Calculated properties

a-Ni0.64Ir0.18P0.18 was studied in r2SCAN (remark: a learned potential made the glass; not converged), where its Seebeck coefficient α (T = 300 K) equals 1.5 μV K⁻¹.

Within r2SCAN, melt-quenched amorphous nickel-tantalum-boron (50 at.% Ni, 10 at.% Ta and 40 at.% B) (remark: a learned potential made the glass; not converged) is found to have a Seebeck coefficient α (T = 300 K) of 2.0 μV K⁻¹.

amorphous Ta65Ir21Si14 was studied in r2SCAN (remark: a learned potential made the glass; not converged), where its Seebeck coefficient α (T = 300 K) equals 1.8 μV K⁻¹.

a-Zr0.68P0.19Si0.08Pt0.05 was studied in r2SCAN (remark: a learned potential made the glass; not converged), where its Seebeck coefficient α (T = 300 K) equals 0.5 μV K⁻¹.